Calculated properties

Formula & Symmetry & Functional & Volume [Å³ per atom] \\
\hline
TiHf$_{2}$N$_{3}$ & P-3m1, trigonal & DFT (PBE) & 10.9 \\